First-principles data

According to PET-OMat-S (machine-learned potential), chalcopyrite InGaP$_{2}$ has an energy of formation of -0.32 eV per atom.
According to vdW-DF-cx, V$_{3}$Zn$_{4}$ in P6/mmm, hexagonal has an energy of formation of 0.15 eV per atom.
At the SG4 level, InAlPBi in P$\bar{4}$m2, tetragonal shows an energy of formation of 0.02 eV per atom.
According to rMS-RPBEl, LiCuGa2SeS3 in P1 (remark: doubtful: it includes the strain energy of another functional's geometry) has an energy of formation of -0.70 eV per atom.
At the SCAN+rVV10 level, Hf$_{3}$Nb$_{3}$Pd$_{2}$ in Immm, orthorhombic (remark: doubtful: it includes the strain energy of another functional's geometry) shows an energy of formation of -0.25 eV per atom.
According to optB88-vdW, Cu$_{4}$Zn$_{2}$Si$_{2}$SeS$_{7}$ in Pm, monoclinic (remark: doubtful: it includes the strain energy of another functional's geometry) has an energy of formation of -0.64 eV per atom.
At the PET-MAD-S 1.6 (machine-learned potential) level, YAlH$_{6}$ in R$\bar{3}$m, rhombohedral shows an energy of formation of -0.17 eV per atom.
According to r2SCAN, Zr2N in I41/amd has an energy of formation of -1.38 eV per atom.
According to MS0, In$_{2}$Al$_{2}$P$_{3}$As in R3m, rhombohedral has an energy of formation of -0.47 eV per atom.
According to r2SCAN, Hg$_{8}$Se$_{5}$Te$_{3}$ in P3m1, trigonal has an energy of formation of -0.21 eV per atom.
According to r2SCAN, In2GaAl3Sb6 in P-4m2 has an energy of formation of -0.24 eV per atom.
According to AM05, Mn2Bi in P4/nmm (remark: not the ground state) has an energy of formation of 0.40 eV per atom.
According to r2SCAN, Zr$_{4}$Te$_{3}$Se in I4mm, tetragonal has an energy of formation of -1.09 eV per atom.
At the AM05 level, TaV$_{2}$Ir$_{3}$Rh$_{3}$Zn$_{3}$ in Imm2, orthorhombic (remark: doubtful: it includes the strain energy of another functional's geometry) shows an energy of formation of -0.46 eV per atom.
According to PBEsol, HfTi$_{2}$SiO$_{8}$ in Imm2, orthorhombic has an energy of formation of -3.11 eV per atom.
At the LDA level, CaRh4P3 in P4/mmm shows an energy of formation of -0.99 eV per atom.
According to PET-OMAD-S+D3(BJ) (machine-learned potential), MgCd4Se3S2 in C2 has an energy of formation of -0.70 eV per atom.
At the r2SCAN level, SnGeS$_{4}$ in P2$_{1}$, monoclinic shows an energy of formation of -0.35 eV per atom.
According to LDA, IrCuAl2 in Cmme (remark: doubtful: it includes the strain energy of another functional's geometry) has an energy of formation of -0.67 eV per atom.
According to LDA, MgCdZn$_{3}$O$_{5}$ in Imm2, orthorhombic has an energy of formation of -1.86 eV per atom.
According to PET-OMAD-S (machine-learned potential), ScAgTe$_{2}$ in P$\bar{3}$m1, trigonal has an energy of formation of -0.78 eV per atom.
According to MACE-MPA-0 (machine-learned potential), Li$_{2}$GeMoN$_{4}$ in I$\bar{4}$, tetragonal has an energy of formation of -0.46 eV per atom.
At the HSE06 level, Pd3Pt3Ag2 in P2/m shows an energy of formation of -0.05 eV per atom.
According to LDA, SiGe in Pmma, orthorhombic has an energy of formation of 0.01 eV per atom.